At the B3LYP-D4/C-PCM level, the first transition state in the aqueous cleavage of the Si-N bond of SiH3-NHSiH3 (a cluster model of hydrogen-rich nitride or polysilazane) by HF (3 further explicit waters, etchant at 1 mol/L, associative path; at this point: Si-F forms) shows a length of the Si–N bond to the leaving group of 1.841 Å, an absolute value of the imaginary frequency of 95 1/cm, a r(Si–F, forming) of 2.449 Å and an angle θ between the incipient bond and the bond to the leaving group (LG) of 74 degrees.
According to B3LYP-D4/C-PCM, transition state 3 for aqueous-phase rupture of the Si–N bond by H₂O with H₃PO₄ assistance in a Si(NH₂)₃-NHSi(NH₂)₃ cluster representing silicon nitride (3 further explicit waters, etchant at 1 mol/L, associative path; at this point: H transfer) has a length of the Si–N bond to the leaving group of 1.849 Å and an absolute value of the imaginary frequency of 933 1/cm.
At the B3LYP-D4/C-PCM level, the second intermediate in the aqueous cleavage of the Si-N bond of Si(NHSiH3)(OSiH3)(OH)-NHSiH3 (a cluster model of silicon oxynitride) by F⁻ (3 further explicit waters, etchant at 1 mol/L, associative path; at this point: adduct) shows a length of the Si–N bond to the leaving group of 2.017 Å, a silicon–fluorine distance in the new bond of 1.730 Å and an angle θ between the newly formed bond and the bond to the leaving group (LG) of 175 degrees.
According to B3LYP-D4/C-PCM, the first intermediate in the aqueous cleavage of the Si-N bond of Si(NHSiH3)2(NH2)-NH2 (a cluster model of silicon nitride) by F⁻ (3 further explicit waters, etchant at 1 mol/L, associative path; at this point: adduct) has a length of the Si–N bond to the leaving group of 1.775 Å, a silicon–fluorine distance in the new bond of 1.882 Å and an angle θ between the newly formed bond and the bond to the leaving group (LG) of 85 degrees.
At the B3LYP-D4/C-PCM level, the fifth transition state in the aqueous cleavage of the Si-N bond of Si(NH2)2-NH in the ring Si(NH2)2NH(SiH2NH)2 (a cluster model of silicon nitride) by HF with H3O⁺ (3 further explicit waters, etchant at 1 mol/L, its parts already together, associative path; at this point: Si-N breaks) shows a length of the Si–N bond to the leaving group of 2.673 Å and an absolute value of the imaginary frequency of 104 1/cm.
According to B3LYP-D4/C-PCM, TS1 for Si–N bond cleavage in Si(OH)₃–NHSiF₃ (silicon nitride cluster model) by HF₂⁻ in water (3 further explicit waters, etchant at 1 mol/L, associative path; at this point: Si-F forms and H transfer) has a length of the Si–N bond to the leaving group of 1.734 Å, an absolute value of the imaginary frequency of 75 1/cm, a r(Si–F, forming) of 2.617 Å and an angle θ between the incipient bond and the bond to the leaving group (LG) of 82 degrees.
At the B3LYP-D4/C-PCM level, the third transition state in the aqueous cleavage of the Si-N bond of Si(NHSiH3)2F-NHSiH3 (a cluster model of silicon nitride) by HF with H3PO4 (3 further explicit waters, etchant at 1 mol/L, its parts already together, associative path; at this point: Si-O forms) shows a length of the Si–N bond to the leaving group of 1.872 Å, an absolute value of the imaginary frequency of 76 1/cm, a r(Si–O, forming) of 2.812 Å and an angle θ between the incipient bond and the bond to the leaving group (LG) of 75 degrees.
At the ωB97X-D3(BJ) level, the NH₃ + Si(OCH₃)(OSiH₃)₃ → CH₃OH + Si(NH₂)(OSiH₃)₃ transition state (gas phase) (singlet path; second reactant: a molecular model of a methoxy group; surface modeled: silica) shows a length of the developing silicon–nitrogen bond of 1.88 Å and a MBO of the forming Si–N bond of 0.81.
At the B3LYP-D4/C-PCM level, transition state 3 for aqueous-phase rupture of the Si–N bond by H₂O with H₃PO₄ assistance in a Si(NH₂)(OH)₂-NH₂ cluster representing silicon nitride (3 further explicit waters, etchant at 1 mol/L, associative path; at this point: 2 H transfers) shows a length of the Si–N bond to the leaving group of 2.051 Å and an absolute value of the imaginary frequency of 348 1/cm.
According to ωB97X-D3(BJ), the reactant complex of the gas-phase reaction Ti(N(CH3)2)4 + SiH(NH2)3 → TiH(N(CH3)2)3 + Si(NH2)3(N(CH3)2) (singlet; second reactant: a molecular model of a hydride on nitride; surface modeled: silicon nitride) has a d(Si–N) for the bond formed by the reaction of 1.82 Å and a Mayer bond order of the new Si–N bond made by the reaction of 0.83.
At the B3LYP-D4/C-PCM level, TS2 of Si-N scission by H₃PO₄(aq) (silicon nitride modeled as the cluster Si(NH₂)₃-NHSi(OH)₃) (3 further explicit waters, etchant at 1 mol/L, associative path; at this point: H transfer) shows a length of the Si–N bond to the leaving group of 1.821 Å and an absolute value of the imaginary frequency of 979 1/cm.
According to B3LYP-D4/C-PCM, the first transition state in the aqueous cleavage of the Si-N bond of Si(NH2)2-NH in the ring Si(NH2)2NH(SiH2NH)2 (a cluster model of silicon nitride) by OH⁻ (3 further explicit waters, etchant at 1 mol/L, associative path; at this point: Si-O forms) has a length of the Si–N bond to the leaving group of 1.737 Å, an absolute value of the imaginary frequency of 132 1/cm, a r(Si–O, forming) of 2.537 Å and an angle θ between the incipient bond and the bond to the leaving group (LG) of 79 degrees.
At the B3LYP-D4/C-PCM level, the fourth transition state in the aqueous cleavage of the Si-N bond of Si(NH2)2(OH)-NHSiH3 (a cluster model of silicon nitride) by water (3 further explicit waters, in pure water, associative path; at this point: H transfer) shows a length of the Si–N bond to the leaving group of 2.046 Å and an absolute value of the imaginary frequency of 811 1/cm.
According to B3LYP-D4/C-PCM, the second transition state in the aqueous cleavage of the Si-N bond of Si(NHSiH3)2(NH2)-NHSiH3 (a cluster model of silicon nitride) by HF (3 further explicit waters, etchant at 1 mol/L, associative path; at this point: 2 H transfers) has a length of the Si–N bond to the leaving group of 1.887 Å and an absolute value of the imaginary frequency of 1040 1/cm.
At the B3LYP-D4/C-PCM level, the third transition state in the aqueous cleavage of the Si-N bond of Si(NHSiH3)2(NH2)-NH2 (a cluster model of silicon nitride) by water (helped by H2PO4⁻) (3 further explicit waters, etchant at 1 mol/L, associative path; at this point: Si-O forms) shows a length of the Si–N bond to the leaving group of 1.939 Å, an absolute value of the imaginary frequency of 91 1/cm, a r(Si–O, forming) of 2.570 Å and an angle θ between the incipient bond and the bond to the leaving group (LG) of 77 degrees.
At the PBE0-D3(BJ) level, gaseous Si(NCO)4 shows a Si-N bond length (central atom to ligand) of 1.683 Å, an intrinsic atomic orbital (IAO) charge of the central Si atom of 1.68 e and a Bader charge of the central Si atom of 3.26 e.